First-principles data

Formula; Space group; Functional; Result
HfTiGe4; Amm2; r2SCAN meta-GGA; "average QTAIM charge of Hf 1.51 e; average QTAIM charge of Ti 1.31 e; average QTAIM charge of Ge -0.71 e"
orthorhombic SrCaCdBi2; Cmc21; r²SCAN+rVV10; "average QTAIM charge of Sr 1.37 e; average QTAIM charge of Ca 1.41 e; average QTAIM charge of Cd 0.03 e; average QTAIM charge of Bi -1.41 e"